Computed values

formula	case	functional	remark	distance from Al to its nearest bonded N neighbour [angstrom]	length of the longest aluminum–nitrogen bond [angstrom]	Al(surface)-Cl(adsorbate) bond distance [angstrom]
AlN(0001), with three F for every four top Al atoms	surface Al atom (bonded to 3 N, and to Cl of the adsorbate; 1.8 Å below the adsorbate-free surface's top heavy atom; one of 2 alike) beside intact adsorbed SiH2Cl2, coverage 1.00 per nm²	r2SCAN+rVV10	the slab has an unscreened polarization field; at best metastable, as a reacted form is lower; a bond of the surface opens	1.85	1.87	2.36